Simulation summary

Compound	Symmetry	Theory	Remark	Result
Sc$_{2}$CuAgO$_{4}$	P-6m2	r2SCAN	-	atomic volume 13.3 A^3/atom
FeSn$_{5}$	I4/mcm	PET-OMat-S (machine-learned potential)	without LO-TO splitting	highest-frequency Γ mode without LO–TO splitting 141 cm⁻¹